Calculated properties

We ran ωB97X-D3(BJ) on gaseous Ru(CO)3(PF3) (name: tricarbonyl(trifluorophosphine)ruthenium) and found that its ∠(C–Ru–P)_max is 130 deg.